Calculated properties

According to r2SCAN+rVV10, Te2S3 (C2, monoclinic) has an energy of formation of 0.07 eV per atom.

According to r2SCAN, YZrO2N (P-3m1, trigonal) has a density of 5.88 g/cm³, an energy above competing phases of 115 meV/atom and a cohesive energy of 7.10 eV/atom.

At the HSE06 fit to orders, Monte Carlo level, LiLaRe2O6 (R3) (transition: either) shows an ordering temperature by the fit to orders in HSE06 of 1027 K.

At the r2SCAN+rVV10 level, Bi4O5S (C2/c, monoclinic) shows a net moment of 0.00 μB per atom.